First-principles data

When BaSnO3 perovskite ((111) film at 0% biaxial strain, space group Pm-3m, pseudocubic axes a ≤ b ≤ c) is calculated with r2SCAN+rVV10 (remark: this method missed its lab check; r2SCAN+rVV10 missed a lab check of how strain shifts anatase's soft mode), the wavenumber of the soft transverse optical phonon polarised along a is 135 cm^-1, the soft-mode frequency along the b axis is 135 cm^-1, the soft phonon frequency for polarization along c is 135 cm^-1, the proportion of the ionic dielectric response along a arising from the soft phonon is 0.16, the Δε_soft/ε_ion along b is 0.16 and the soft-mode fraction of the ionic dielectric constant along c is 0.33.

We ran r²SCAN on O_i in a-InGaZnO4 (quench rate 270 K/ps) (at a site where it rests at charge 0 as a peroxide ion, with O bonded to Zn at 1.91 Å, Ga at 2.05 Å, and O bonded to Ga at 1.98 Å, Zn at 1.99 Å, Fermi level at the conduction band minimum, against ½O2) (remark: a learned potential made the glass; not checked against measurements, and a related check on crystals missed; a single hole may be bound too weakly; one site in one model) and found that its formation energy in charge state -1 is -0.35 eV.

When H loss from Si2H6* to give SiH3SiH2* and H* on the Si-terminated (111) facet of C54-type TiSi2 already carrying 8.8 Si adatoms per nm² (periodic surface cell of 1.36 square nanometres) is calculated with rev-vdW-DF2 (remark: not checked against measurements), the reaction energy with each species adsorbed separately is -0.63 eV.

We ran PBEsol ΔSCF on r2SCAN+rVV10 geometries on a C atom (bonded to 3 H and C; one of 2 alike) of intact adsorbed acetone on (0001) face of ruthenium with 25% of its hcp hollows filled by oxygen in a 2×2 superstructure (adsorbate coverage of 0.99 per nm²) (remark: not checked against measurements) and found that its core-level C 1s binding-energy shift (relative to C bonded to 3 H and C in gaseous acetone, after adding the adsorbate-free surface's work function) is -0.96 eV.

We ran r2SCAN+rVV10 on Mo(NMe2)4 adsorbed on bare α-MoO3(010) (non-dissociative adsorption, θ = 0.77 nm⁻²) (remark: electrons probably enter the slab's conduction band, so it's sensitive to the cell and method) and found that its ΔEc,nl on adsorption (nonlocal dispersion term) is -0.80 eV.

When interstitial H near the interfaces of the Si(001)/SiO2/Hf0.5Zr0.5O2 stack (0.3 Å into the amorphous SiO2 from interface 4, the lower (001) face of Si against SiO2, bonded to 1 O at charge +1, bonded to 1 Si at charge -1) is calculated with HSE06 (remark: one site in one model), the net magnetic moment (spin only) in charge state 0 is 1 μ_B, the distance from the H atom to its nearest bonded neighbor, Si, in the 0 charge state is 1.55 Å, the net atomic charge on the H atom from IAO population analysis, charge state 0 is -0.13 e and the largest atomic Hirshfeld spin population, on Si, charge state 0 is 0.24 μ_B.

We ran HSE06+D3(BJ)//r2SCAN+rVV10 on a 4-atom Sb cluster on bare GaN(10-10) (lowest form found, unreacted with the surface) (remark: the same calculation in r2SCAN+rVV10 missed its lab check) and found that its energy gain per atom on clustering of isolated adatoms (positive if clustering is favorable) is 1.03 eV, its average energy per atom needed to remove all atoms of the cluster from the surface to vacuum as free atoms is 3.53 eV and its reaction energy for dissociation into adsorbed fragments of 2 and 2 atoms is 0.94 eV.

We ran HSE06 on a Ga dangling bond (backed by three N) with added Cl near the interface of Al2O3 on Al0.25Ga0.75N(0001) (at a depth of 0.8 Å in Al0.25Ga0.75N, measured from interface 1 between its Ga face (0001) and Al2O3) (remark: one site in one model; the passivant also bonds to other atoms) and found that its net magnetic moment (spin only) in charge state +2 is 0.00 μ_B, its distance from the Cl atom to its nearest bonded neighbor, N, in the +2 charge state is 1.814 Å and its net atomic charge on the Cl atom from IAO population analysis, charge state +2 is 0.34 e.

When the reaction SiBr3CH3* → SiBr2CH3* + Br* on W(110) is calculated with harmonic transition-state theory on RPBE//rev-vdW-DF2, the log10 of the site-normalized backward rate constant in s⁻¹ at unit coverages, 300 °C is -9.6 and the log10 of the probability of reaction per surface impingement from the gas at 300 °C is -8.5.

When the etch step (*O)2Si(OH)2 + HF(g) + H2O(g) → (*O)2SiF(OH) + H2O(g) + H2O(g) (HF replacing OH, with H2O as the proton's relay) on α-quartz SiO2(0001) with 9.7 geminal silanols per nm² (1.44 nm² cell) is calculated with HSE06-D3(BJ)//r2SCAN+rVV10 (remark: r2SCAN+rVV10 missed its lab check on barriers), the activation barrier relative to the adsorbed state is 0.81 eV, the apparent activation barrier relative to the separated reactants is -0.20 eV, the barrier for the reverse step, starting from the adsorbed products is 0.95 eV and the overall energy barrier, desorption included (largest energy rise from any state to any later state) is 1.09 eV.

We ran HSE06 on O_i near the a-Al2O3/a-InGaZnO4 interface (0.8 Å into the amorphous InGaZnO4 from interface 1, bonded to 1 O at charge +2, bonded to 1 Al + 1 Ga + 1 Zn at charge -2) (remark: one site in one model; a metastable level; the glass itself may hold the carrier; includes a wider rearrangement of the stack; the defect moves or rebonds away from this site; not converged with the cell's size; this method missed its lab check) and found that its (0/-1) charge transition level above the a-InGaZnO4 VBM is 2.00 eV, its conduction band minimum of amorphous InGaZnO4 minus the (0/-1) charge transition level is 0.62 eV, its (0/-1) charge transition level above the a-Al2O3 VBM is 1.61 eV, its conduction band minimum of amorphous Al2O3 minus the (0/-1) charge transition level is 3.83 eV, its (-1/-2) charge transition level above the a-InGaZnO4 VBM is 0.70 eV and its conduction band minimum of amorphous InGaZnO4 minus the (-1/-2) charge transition level is 1.92 eV.

We ran B3LYP-D4/C-PCM with 12 explicit outer waters on [Co(C4H5NO4)(H2O)3]⁰(aq) (octahedral, quartet, ligand bound by 1 amine N and 2 carboxyl O; ligand, in any protonation state: iminodiacetate) and found that its avg. d(Co–O_carboxyl) is 2.111 Å, its mean coordination bond length ⟨Co–N(amine)⟩ is 2.161 Å, its mean Co–O(water) bond distance is 2.149 Å, its number of hydrogen bonds donated to outer-sphere water molecules is 7 and its number of HOH···solute hydrogen bonds from the outer waters is 7.

We ran r2SCAN+rVV10 on a full inhibitor layer of bis(dimethylamino)dimethylsilane (bound by SiMe2(NMe2)2 → SiC6H17N2* + ½ H2) on clean (111) facet of Cu (A = 1.48 nm², θ = 2.0 molecules nm⁻²) (remark: the full layer is unfavourable at 200 °C and 100 Pa; this layer may not form) and found that its mean C–Cu bond distance between adsorbate and surface is 2.16 Å, its mean N–Cu bond distance between adsorbate and surface is 2.19 Å, its mean Bader charge summed over the atoms of a molecule's largest adsorbed fragment is -0.29 e and its change in the cell's dipole moment from the uninhibited surface (positive if its positive end points outward) is 1.64 e Å.

We ran DD-r2SCAN on a H interstitial defect complexed with a H interstitial defect (H_i–H_i) in monoclinic zirconium(IV) oxide in P21/c (most stable geometry for each charge state) (remark: not checked against measurements) and found that its relaxation volume in charge state 0 is 3.5 Å^3, its slope of the defect formation energy versus biaxial strain in the (001) plane (tensile positive) for charge state 0 is -61 meV/% and its ∂E_form/∂ε for [100] uniaxial loading with free lateral relaxation, tensile strain positive, charge 0 is -6 meV/%.

When 2H-aluminium nitride (directionally averaged) is calculated with PBEsol (partly with r2SCAN force constants) + Boltzmann transport (3- and 4-phonon and isotope scattering) (remark: only informally compared with measurements), the lattice thermal conductivity (T = 300 K, boundary mean free path Λb = 20 nm) is 35.5 W m⁻¹ K⁻¹, the lattice thermal conductivity (T = 300 K, boundary mean free path Λb = 100 nm) is 97.7 W m⁻¹ K⁻¹ and the lattice thermal conductivity (T = 300 K, boundary mean free path Λb = 1000 nm) is 212 W m⁻¹ K⁻¹.

When the reaction Si-C + H2O → Si-OH + H-C of one molecule with one Si-C bond in OSG network (SiCOH) of composition Si32C16O48H32 whose bridging units are 25% CH2 (average of 3 typical bonds) is calculated with r2SCAN+rVV10 (remark: barely checked against measurements; the glass is a bond-switching model; probably about 0.2 eV too low, to judge by coupled cluster on molecules), the saddle-point energy (isolated molecule + pristine glass taken as zero) is 1.87 eV and the activation energy relative to the molecule's lowest-energy state next to the bond is 2.36 eV.